Computed values

According to r²SCAN shifted to the HSE06 gap, Gd3CuSnS7 [P63] has a calculated E_onset − Eg of 0.20 eV, a threshold energy for direct absorption of 10 per micrometer of 3.16 eV, a direct absorption coefficient at 589 nm of 0.00 per μm and a maximum theoretical PV efficiency for a 0.5-micrometer-thick absorber (direct absorption only) of 7.5 %.
At the r2SCAN meta-GGA level, rhombohedral Sc8Ge3PSe4 [R-3m, No. 166] shows a formation energy per atom of -1.54 eV/atom.
According to r2SCAN meta-GGA, tetragonal LaScAg2 [P4/mmm, No. 123] has a mean atomic volume of 23.3 Å³ per atom.
According to r2SCAN meta-GGA, tetragonal Zr2NiPdAu2In2 [P-4m2, No. 115] has a spectral position of the reflectivity minimum of 580 nm and a R_min at the reflectivity dip of 42 %.
At the r²SCAN+U level, monoclinic MnSnSbO6 [C2/c, No. 15] shows a Mn local moment of 3.48 μB.
According to HSE06 hybrid DFT, rhombohedral Na3Tl3CrO8 [R-3m, No. 166] has a calculated minimum direct band gap of 1.69 eV and a calculated band gap including spin-orbit coupling of 1.69 eV.
At the r²SCAN+rVV10 level, monoclinic Rb2AmBr6 [C2/m, No. 12] shows a formation energy per atom of -1.71 eV/atom.
At the r²SCAN+rVV10 level, orthorhombic ordered RbGa0.5Al0.5S2 [Fddd, No. 70] shows an electron mass parallel to the a-axis of 0.36 m₀, an electron effective mass along b of 0.47 m₀ and a c-axis electron effective mass of 0.58 m₀.
At the r²SCAN+rVV10 level, monoclinic C12H10N2O [Pc, No. 7] shows a mean atomic volume of 9.2 Å³ per atom.
According to r2SCAN meta-GGA, tetragonal La2NiRuB2N2 [P-4m2, No. 115] has an average interband ε₂ between 800 and 2500 nm of 14.
According to r²SCAN+U, rhombohedral Ni2Fe3Sn(PO4)6 [R3, No. 146] has a calculated band gap including spin-orbit coupling of 0.00 eV.
At the r²SCAN+rVV10 level, monoclinic C10H9ClN2O4 [P21, No. 4] shows a minimum H–N interatomic distance of 1.01 angstrom, a minimum C–H interatomic distance of 1.08 angstrom, a minimum C–O interatomic distance of 1.21 angstrom, a minimum O–N interatomic distance of 1.22 angstrom, a NN C–C separation of 1.38 angstrom and a minimum C–Cl interatomic distance of 1.81 angstrom.
According to r2SCAN meta-GGA, hexagonal SrZnGe [P63/mmc, No. 194] has an electric field gradient Vzz at Zn of 10.1 ×10²¹ V/m², an EFG asymmetry parameter η at the Zn site of 0.00, an abs(CQ) for Zn of 29.9 MHz, a maximum zinc nuclear quadrupole resonance (NQR) frequency of 8.97 MHz, an electric field gradient Vzz at Ge of -1.35 ×10²¹ V/m² and an EFG asymmetry parameter η at the Ge site of 0.00.
According to r2SCAN meta-GGA, tetragonal La2Pd4Si3P [P4mm, No. 99] has a L* of 72, an a* (CIELAB colour) of 0.00, a CIE 1976 b* coordinate of 2 and a chroma C* of 2.
At the r2SCAN meta-GGA level, rhombohedral MgPd3Sn3 [R-3, No. 148] shows an abs(CQ) for Pd of 27.1 MHz, a maximum palladium nuclear quadrupole resonance (NQR) frequency of 8.10 MHz, an electric field gradient Vzz at Sn of -14.4 ×10²¹ V/m² and an EFG asymmetry parameter η at the Sn site of 0.55.
According to r2SCAN meta-GGA, tetragonal ZrPt2Au [I4/mmm, No. 139] has a mean atomic volume of 16.9 Å³ per atom.
At the r2SCAN meta-GGA level, Pr2Zn3Ge6 [Cmcm] shows a ρλ along the worst axis of 82.0 ×10⁻¹⁶ Ω m².
According to r2SCAN meta-GGA, trigonal Mo2PtC [P-3m1, No. 164] has an ε1 at 633 nm of -10 and a dielectric loss factor ε″ at 633 nm wavelength of 25.
According to r²SCAN+SOC, orthorhombic K2PbO3 [Pnma, No. 62] has a spin splitting of the valence band of 0.00 meV, a VB spin-splitting coefficient α of 0.00 eV Å, a spin-orbit-induced spin splitting in the conduction band of 0.00 meV and a conduction band spin splitting parameter αc of 0.00 eV Å.
According to r²SCAN+rVV10, cubic Cs2Pb2O3 [I213, No. 199] has a mean atomic volume of 26.1 Å³ per atom.
According to r²SCAN+rVV10 shifted to the HSE06 gap, monoclinic Sr3CdBr6Cl2 [C2/m, No. 12] has a static index of refraction (electronic only) of 1.76, an ion-clamped dielectric constant of 3.10, a n at 589 nm of 1.79, a zero-frequency electronic birefringence Δn(0) of 0.028, a Δn at 589 nm of 0.030 and a reciprocal dispersive power of 33.
At the r2SCAN meta-GGA level, orthorhombic CaLaCuSeS2 [Cmcm, No. 63] shows an electric field gradient Vzz at Ca of -1.86 ×10²¹ V/m², an EFG asymmetry parameter η at the Ca site of 0.24, an abs(CQ) for Ca of 1.83 MHz, a maximum calcium nuclear quadrupole resonance (NQR) frequency of 0.391 MHz, an electric field gradient Vzz at La of 6.90 ×10²¹ V/m² and an EFG asymmetry parameter η at the La site of 0.14.
According to HSE06 hybrid DFT, rhombohedral Tl6SnBr8 [R-3, No. 148] has a calculated minimum direct band gap of 3.28 eV, a calculated band gap including spin-orbit coupling of 2.99 eV and a calculated smallest direct gap including spin–orbit coupling (SOC) of 3.03 eV.
According to r2SCAN meta-GGA, tetragonal ordered YIn0.8Ga0.2 [P4/mmm, No. 123] has an intensity reflection coefficient at 450 nm of 62 %, an intensity reflection coefficient at 550 nm of 60 %, an intensity reflection coefficient at 633 nm of 60 % and an intensity reflection coefficient at 650 nm of 60 %.